| Compound | Space group | Case | Functional | Remark | Result |
|---|---|---|---|---|---|
| a single Fe adatom at an A step (with a square microfacet) of Co(0001) | - | - | RPBE | - | shortest distance to an Co atom at the bottom of the step 2.36 Å; Bader charge at the step's foot 0.23 e; absolute value of the Hirshfeld magnetic moment at the step's foot 3.11 Bohr magnetons |
| polar Pca2_1 HfO2(001) slab between the Ta faces of two TaC(111) electrodes shorted together | - | single-domain slab with 8 cation planes, rock-salt-structured TaC strained to match it, abrupt contacts, P = 0 for cubic fluorite | r2SCAN+rVV10 | not checked against measurements | out-of-plane E-field in the film (negative if depolarizing) 4.7 MV/cm |
| amorphous InGaZnO_x (In/Ga/Zn molar ratio 1/2/1) | - | Ga atom (bonded to 4 O; 3.78 Å from the defect) at interstitial H (charge +1; as a hydroxyl; nearest metals Ga at 2.4 Å, Ga at 2.4 Å, Zn at 2.6 Å, Zn at 2.7 Å and In at 2.8 Å) | DFT (r2SCAN) | such values missed their lab check; a learned potential made the glass | gallium-71 quadrupolar coupling C_Q 12.0 MHz; EFG asymmetry parameter η 0.84 |
| amorphous Ga-Zn oxide (Ga:Zn = 2:1) | - | O atom (bonded to 3 Ga; to 2 Ga and 1 Zn without the defect; 2.90 Å from the defect) at an O vacancy holding one H (charge +1; as H on metal; the missing O was bonded to 3 Ga; nearest metals Ga at 1.6 Å, Ga at 2.2 Å, Ga at 2.7 Å, Zn at 3.2 Å and Ga at 3.5 Å) | DFT (r2SCAN) | such values missed their lab check; a learned potential made the glass | ¹⁷O quadrupolar coupling constant C_Q 5.19 MHz; EFG asymmetry parameter η 0.32 |
| HfO2 on SiO2/Si(001) | - | Si atom (bonded to 3 O at 1.61 to 1.70 Å and 1 Si at 2.38 Å; 1.1 Å from the defect's centre; 1.2 Å into the amorphous SiO2 from the SiO2/HfO2 interface nearest the channel's upper face) at an O vacancy (charge 0; 1.6 Å into the amorphous SiO2 from the SiO2/HfO2 interface nearest the channel's upper face) in a stack | PBEsol ΔSCF on HSE06 geometries | atoms' shifts narrowly missed their lab check; one small model of the interface; a final state kept from drawing electrons into an empty level; the frozen core made Si's shifts 12% too large in test molecules | Si 2p CLS vs. the same atom with the defect absent -0.34 eV; contribution of initial-state effects to the silicon 2p XPS shift compared with the same atom without the defect 0.04 eV; screening part of the defect-induced Si 2p core-level shift (same atom, with vs. without the defect) -0.38 eV |
| amorphous indium gallium oxide with an atomic In:Ga ratio of 1:2 | - | O atom (bonded to 1 In and 2 Ga; 3.35 Å from the defect) at interstitial H (charge +1; as a hydroxyl; nearest metals Ga at 2.4 Å, In at 2.8 Å, Ga at 2.8 Å, In at 3.0 Å and Ga at 3.1 Å) | HSE06 on r2SCAN geometries | such values missed their lab check; a learned potential made the glass | ¹⁷O quadrupolar coupling constant C_Q 5.40 MHz |
| In1 N1 | - | C_{In}, +1 charge state, C relaxed off-center, excluding scattering by free carriers, orientationally averaged | r2SCAN + T-matrix and Boltzmann transport | this method missed its lab check on dopants that give free carriers; the defect's scattering is probably a little low | lattice thermal conductivity κL (300 K, 1e17 defects/cm³) 117 W m-1 K-1; lattice thermal conductivity at 300 K for a defect concentration of 1 × 10¹⁸ cm⁻³ 108 W m-1 K-1; lattice thermal conductivity κl (300 K, 1e19 defects/cm³) 71.8 W m-1 K-1; lattice thermal conductivity (LTC) with 1 × 10^20 defects/cm^3 at T = 300 K 25.5 W m-1 K-1 |
| Ti | P63/mmc | nickel interstitial migration | optB86b-vdW on r2SCAN geometries | not checked against measurements | highest saddle-point energy along the Ni diffusion path relative to bulk Ni 1.24 eV |